Formula, System, Method, Remark, Energy relative to the bulk monoclinic (P21/c) phase and free H2O at 0 K [meV per cation]
unsupported 6-cation-layer Hf0.5Zr0.5O2 (001) slab cleaved from the tetragonal P42/nmc phase, "4 H2O adsorbed on each side of the slab per 26 Å² cell, Hf and Zr on alternating planes, indexed to a 3.6 × 3.6 × 5.2 Å bulk cell", PBEsol on r2SCAN+rVV10 geometries, not checked against measurements; it may have no barrier to the lower form; only metastable, -157.1